Calculated properties

| compound | space group | system | functional | remark | result | lab value |
|---|---|---|---|---|---|---|
| strontium zinc indium germanide SrZnInGe$_{2}$ | Imm2 | - | optB86b-vdW | doubtful: it includes the strain energy of another functional's geometry | formation energy per atom -0.31 eV per atom | - |
| ordered Ta$_{1.5}$Nb$_{0.5}$W$_{3}$Ni | Immm | - | PET-OMat-S (machine-learned potential) | - | Hill-averaged shear modulus G$_{H}$ 76.08 GPa; E$_{VRH}$ 205.9 GPa; Poisson's ratio (Hill) 0.353; polycrystalline longitudinal sound velocity 4.575 km s⁻¹; polycrystalline transverse sound velocity 2.181 km s⁻¹; Θ$_{D}$ (elastic) 289.5 K | - |
| Cu$_{2}$VTeS$_{3}$ | Cm | - | optB88-vdW | - | density of states within about 0.4 eV of the Fermi energy 0.463 states/eV per atom | - |
| intermetallic Ni$_{2}$AgAu | P2/m | - | SevenNet-0 (machine-learned potential) | - | bulk modulus B 153 GPa | - |
| In2AlN3 | P-3m1 | at 3 GPa | r2SCAN | - | volumetric strain -1.379 % | - |
| molybdenum tin antimonide Mo$_{2}$Sn$_{3}$Sb | Fmm2 | - | BEEF-vdW | - | average volume per atom 21.3 Å³/atom | - |
| intermetallic NbRh | P4/mmm | -0.8% biaxial strain in the (100) plane | PBEsol | - | calculated E$_{gap}$ 0.00 eV | unstrained NbRh (L1_0, P4/mmm): band gap = 0 eV (a metal, no gap) |
| Na2AgInSe2 | P-6m2 | - | LDA | - | average volume per atom 21.9 Å³/atom | - |
| intermetallic TiPdNiGa | F$\bar{4}$3m | - | r2SCAN | - | average volume per atom 13.8 Å³/atom | - |
| tin titanium selenide SnTi$_{2}$Se$_{6}$ | C2/m | - | rVV10 | - | average volume per atom 24.9 Å³/atom | - |
| ordered TaSe$_{0.75}$S$_{1.25}$ | P3m1 | - | r2SCAN+D3(BJ) | - | density 7.595 g/cm³; average nearest-neighbor distance 2.494 Å; lattice parameter a 6.815 Å; c-axis lattice parameter 6.092 Å; mean Ta-site bond distance (CN = 6) 2.512 Å | - |
| scandium zirconium nitride ScZr$_{2}$N$_{3}$ | P$\bar{3}$m1 | - | PBEsol | - | ρλ product along [001] 13.27 10⁻¹⁶ Ω m²; Poisson's ratio (Hill) 0.225; polycrystalline longitudinal sound velocity 8.568 km s⁻¹; polycrystalline transverse sound velocity 5.104 km s⁻¹; Θ$_{D}$ (elastic) 743.7 K | - |